crystal & case & theory & remark & first-neighbour distance of N [Å] & number of host atoms coordinating N \\
\hline
an extra N atom in amorphous Ru72B28 & mean over cells, at the most stable site & r2SCAN & a most stable site has a host atom moved to another place, and a lower one may have been missed; a learned potential made the glass & 1.96 & 5 \\